DFT results

| Compound | Space group | Theory | Result |
|---|---|---|---|
| rhombohedral SrPd2Sb | R-3m, no. 166 | DFT (r2SCAN) | ⟨q_Bader⟩(Sr) 1.44 e; ⟨q_Bader⟩(Pd) -0.63 e; ⟨q_Bader⟩(Sb) -0.18 e |
| orthorhombic Fe3Te2Se | Cmm2, no. 35 | r2SCAN+rVV10 | ⟨q_Bader⟩(Fe) 0.61 e; ⟨q_Bader⟩(Te) -0.51 e; ⟨q_Bader⟩(Se) -0.81 e |
| tetragonal TlInGa2Br8 | I-4m2, no. 119 | r2SCAN+rVV10 | ⟨q_Bader⟩(Tl) 0.74 e; ⟨q_Bader⟩(In) 0.80 e; ⟨q_Bader⟩(Ga) 1.41 e; ⟨q_Bader⟩(Br) -0.54 e |
| tetragonal Y2ScSnC | P4/mmm, no. 123 | DFT (r2SCAN) | ⟨q_Bader⟩(Y) 1.59 e; ⟨q_Bader⟩(Sc) 1.50 e; ⟨q_Bader⟩(Sn) -2.27 e; ⟨q_Bader⟩(C) -2.40 e |